Sn substituting for Si close to the interface of SiO₂ with the polar 4H-SiC surfaces, 1.2 Å into the amorphous SiO2 from interface 2, the C face, (000-1), of 4H-SiC against SiO2, at a site bonded to 1 C + 3 O by HSE06 hybrid DFT (remark: one site in one model; includes a wider rearrangement of the stack; its depth differs with its charge; this method missed its lab check) => 0/-1 CTL referenced to the 4H-SiC VBM 2.50 eV, depth of the 0/-1 charge transition level below the conduction band edge of 4H-SiC 0.64 eV, 0/-1 CTL referenced to the VBM of amorphous SiO₂ 4.80 eV, (0/-1) charge transition level below the CBM of amorphous SiO₂ 2.68 eV, -1/-2 CTL referenced to the 4H-SiC VBM 2.83 eV, depth of the -1/-2 charge transition level below the conduction band edge of 4H-SiC 0.31 eV